GGA-PBEsol gives the band of the N-C stretch of CH2 bonded to C and N (mixed with the N-C stretch of CH3 bonded to N; the higher in wavenumber of 2 such; one mode per cell) at the reacting site before the step (O)2Hf(NEtMe)2* + H2O → (O)2Hf(NEtMe)(OH)* + HNEtMe (earlier: Hf(NEtMe)4 binds at O-H and loses NEtMe as HNEtMe, then the grafted group loses NEtMe as HNEtMe to another O-H) on amorphous SiO2 surface with 4.1 OH groups per nm² (A_cell = 1.5 nm²) (remark: such values missed their lab check in r2SCAN+rVV10; one small patch, and a learned potential made the glass) a harmonic vibrational frequency of 1161 1/cm.

PBEsol ΔSCF on r2SCAN geometries predicts that the complex formed by substitutional Se and substitutional Te in c-silicon (charge +2, atom: Te with 3 Si at 2.58 Å, part of the defect) (remark: such values missed their lab check, which had only other elements; one k-point can split like atoms by about 0.3 eV) has a Te 3d XPS chemical shift vs. Te on the Si site (q = +2) of -0.69 eV.